At the r2SCAN+rVV10 level, ThReBr in P-3m1, no. 164 shows a mean interband ε″ (800–2500 nm) of 10.
According to DFT (r2SCAN), Sr2Cu4BiSb3 in P-4m2, no. 115 has a mean interband ε″ (800–2500 nm) of 12.
At the r2SCAN+rVV10 level, Ac2IrBr in R-3m shows a mean interband ε″ (800–2500 nm) of 18.
According to DFT (r2SCAN), CaYPtSi3 in Imm2, no. 44 has a mean interband ε″ (800–2500 nm) of 20.
At the DFT (r2SCAN) level, Pd2AgSe in Cmcm shows a mean interband ε″ (800–2500 nm) of 35.
At the DFT (r2SCAN) level, Sc2Rh5InSi2 in P4/mbm, no. 127 shows a mean interband ε″ (800–2500 nm) of 31.
According to DFT (r2SCAN), Co3Zn2 in R-3m, no. 166 has a mean interband ε″ (800–2500 nm) of 49.
According to DFT (r2SCAN), Sc2InN in R-3m, no. 166 has a mean interband ε″ (800–2500 nm) of 16.
According to DFT (r2SCAN), Y2NiAs in Amm2, no. 38 has a mean interband ε″ (800–2500 nm) of 17.
At the DFT (r2SCAN) level, ZrCuIn in Cmcm, no. 63 shows a mean interband ε″ (800–2500 nm) of 25.
According to DFT (r2SCAN), BaCuAl6 in P4/mmm has a mean interband ε″ (800–2500 nm) of 29.
At the DFT (r2SCAN) level, Ca3Ag2Si4 in C2/m shows a mean interband ε″ (800–2500 nm) of 12.
According to DFT (r2SCAN), Ni2HfGa in P63/mmc, no. 194 has a mean interband ε″ (800–2500 nm) of 23.
At the r2SCAN+rVV10 level, La2GeP in Cmcm, no. 63 shows a mean interband ε″ (800–2500 nm) of 14.
According to DFT (r2SCAN), ScZr2TiCo2 in Ibam, no. 72 has a mean interband ε″ (800–2500 nm) of 23.
According to DFT (r2SCAN), V2W3Cr2 in R-3m has a mean interband ε″ (800–2500 nm) of 44.